Computed values

Formula	Case	Functional	Remark	Result
InGaZnO₄ (amorphous, quench rate = 270 K/ps)	O atom (bonded to 2 In and 1 Zn; 3.97 Å from the defect) at an O vacancy (charge +2; the missing O was bonded to 2 In and 1 Zn; nearest metals Zn at 2.0 Å, In at 2.0 Å, In at 2.6 Å, Ga at 3.1 Å and Ga at 3.2 Å)	r2SCAN	such values missed their lab check; a learned potential made the glass	quadrupole coupling C_Q of ¹⁷O 3.28 MHz; field-gradient asymmetry η 0.04
a-In–Ga–Zn–O with cation ratio In:Ga:Zn = 2:1:1	O atom (bonded to 1 In and 3 Zn at 2.00 to 2.11 Å), defect-free, melt-quenched sample 3	r²SCAN with semicore states	such values missed their lab check; a learned potential made the glass; the sign means little, as η is near 1	quadrupole coupling C_Q of ¹⁷O 2.59 MHz
amorphous In-Ga-Zn oxide (In:Ga:Zn = 1:1:2)	O atom (bonded to 1 In, 1 Ga and 2 Zn at 1.88 to 2.31 Å), defect-free, quenched sample 6	r2SCAN	such values missed their lab check; a learned potential made the glass; the sign means little, as η is near 1	quadrupole coupling C_Q of ¹⁷O -1.86 MHz; field-gradient asymmetry η 0.96
amorphous InGaO_x (In/Ga = 3/1)	O atom (bonded to 2 In and 1 Ga; to 3 In and 1 Ga without the defect; 2.13 Å from the defect) at an O vacancy holding one H (charge +1; as H on metal; the missing O was bonded to 4 In; nearest metals In at 2.1 Å, In at 2.2 Å, In at 2.3 Å, In at 3.0 Å and Ga at 3.3 Å)	HSE06 on r²SCAN geometries	such values missed their lab check; a learned potential made the glass	quadrupole coupling C_Q of ¹⁷O 3.55 MHz
amorphous InGaO_x (In/Ga = 1/2)	O atom (bonded to 3 Ga; 2.88 Å from the defect) at an O vacancy (charge +2; the missing O was bonded to 1 In and 2 Ga; nearest metals Ga at 2.1 Å, In at 2.1 Å, Ga at 2.2 Å, Ga at 2.6 Å and Ga at 3.4 Å)	r2SCAN	such values missed their lab check; a learned potential made the glass; includes a lasting rearrangement of the glass	quadrupole coupling C_Q of ¹⁷O 4.42 MHz; field-gradient asymmetry η 0.46
a-In–Ga–Zn–O with cation ratio In:Ga:Zn = 1:2:1	O atom (bonded to 1 In and 2 Ga at 1.85 to 2.20 Å), defect-free, melt-quenched sample 4	LAK on r²SCAN geometries	such values missed their lab check; a learned potential made the glass; the sign means little, as η is near 1	quadrupole coupling C_Q of ¹⁷O -3.11 MHz
a-In–Ga–Zn–O with cation ratio In:Ga:Zn = 3:1:2	O atom (bonded to 1 In, 1 Ga and 2 Zn at 1.83 to 2.42 Å), defect-free, melt-quenched sample 6	HSE06 on r²SCAN geometries	such values missed their lab check; a learned potential made the glass; the sign means little, as η is near 1	quadrupole coupling C_Q of ¹⁷O 3.79 MHz
a-In–Ga–Zn–O with cation ratio In:Ga:Zn = 2:1:2	O atom (bonded to 1 In and 3 Zn at 1.92 to 2.12 Å), defect-free, melt-quenched sample 2	r2SCAN	such values missed their lab check; a learned potential made the glass	quadrupole coupling C_Q of ¹⁷O 1.79 MHz; field-gradient asymmetry η 0.66
amorphous InGaO_x (In/Ga = 1/1)	O atom (bonded to 1 In and 2 Ga at 1.84 to 2.09 Å), defect-free, melt-quenched sample 4	r2SCAN	such values missed their lab check; a learned potential made the glass	quadrupole coupling C_Q of ¹⁷O 5.71 MHz; field-gradient asymmetry η 0.08
amorphous GaZnO_x (Ga/Zn = 5/1)	O atom (bonded to 2 Ga and 1 Zn; 2.88 Å from the defect) at interstitial H (charge -1; as H on metal; nearest metals Ga at 1.7 Å, Ga at 2.0 Å, Ga at 2.5 Å, Zn at 2.9 Å and Ga at 3.1 Å)	HSE06 on r²SCAN geometries	such values missed their lab check; a learned potential made the glass; usually not the lowest form at this charge	quadrupole coupling C_Q of ¹⁷O 3.49 MHz
amorphous InZnO_x (In/Zn = 5/1)	O atom (bonded to 4 In; to 5 In without the defect; 3.59 Å from the defect) at an O vacancy (charge +2; the missing O was bonded to 3 In and 1 Zn; nearest metals Zn at 2.5 Å, In at 2.6 Å, In at 2.7 Å, In at 2.7 Å and In at 3.0 Å)	LAK on r²SCAN geometries	such values missed their lab check; a learned potential made the glass	quadrupole coupling C_Q of ¹⁷O -1.78 MHz
amorphous InZnO_x (In/Zn = 2/1)	O atom (bonded to 4 In; 3.62 Å from the defect) at interstitial H (charge -1; as a hydroxyl; nearest metals Zn at 2.6 Å, In at 2.7 Å, In at 2.8 Å, Zn at 2.9 Å and In at 3.1 Å)	r2SCAN	such values missed their lab check; a learned potential made the glass; it may ionize in a larger cell; metals trap two of the electrons, and in HSE06 such forms are almost never as stable as charge +1	quadrupole coupling C_Q of ¹⁷O -1.67 MHz; field-gradient asymmetry η 0.80